Calculated properties

| Compound | Space group | Case | Method | Remark | E_vac − E_F [eV] | lab value |
|---|---|---|---|---|---|---|
| Nb3CN2 | Immm | (010) surface, 8.8 Å film | DFT (PBEsol) | - | 3.39 | - |
| tin copper oxide SnCuO2 | P4mm, #99 | two-dimensional (2D) nanosheet, 2-layer slab | DFT-LDA | doubtful | 5.29 | - |
| hafnium vanadium germanide HfVGe | I4/mmm, #139 | (0 0 1)-oriented surface, d_slab = 14.4 Å | DFT (PBE) | - | 3.16 | - |
| (11-20)-oriented GeSiC surface | P3m1, #156 | d_slab = 5.0 Å | DFT (PBEsol) | - | 4.90 | - |
| (1 1 0)-oriented bcc Ta surface | - | d_slab = 7.0 Å | MS2 | - | 4.87 | work function 4.74 eV (single crystal, (110) face, recommended from several methods) |
| (0 0 1)-oriented rutile RhO2 surface | - | d_slab = 7.8 Å | DFT (PBE) | - | 5.47 | - |
| molybdenum iron boride MoFe2B4 | - | slab model of the (001) surface, thickness: approx. 12 Å | DFT (PBEsol) | - | 4.70 | - |
| Rh-Al compound RhAl | - | slab model of the (110) surface, ~8 Å thick, outermost Al replaced by Zr | r2SCAN meta-GGA | - | 4.06 | - |
| (1 0 0)-oriented Pb6S5Se surface | C2/m, #12 | d_slab = 6.4 Å | DFT (PBE) | - | 4.19 | - |
| ordered Hf0.5Ti0.5SeTe | P2/m, #10 | two-dimensional (2D) nanosheet, 1-layer-thick film | DFT (PBE) | - | 5.00 | - |
| TaNbP2 | Imm2 | (100) surface, 5.0 Å film | DFT (PBE) | - | 4.21 | - |
| Sc2Bi2As3I3 | C2/m, #12 | two-dimensional (2D) nanosheet, 2-layer slab | PBE+D3(BJ) | - | 4.98 | - |